DFT results

compound; space group; functional; remark; result
CdMg2Bi2; P-3m1, trigonal; PET-OMat-S (machine-learned potential); without LO-TO splitting; ω_max(Γ) 187 cm^-1
In2GaAlAs4; P3m1, trigonal; DFT (PBE); -; formation energy per atom -0.3 eV per atom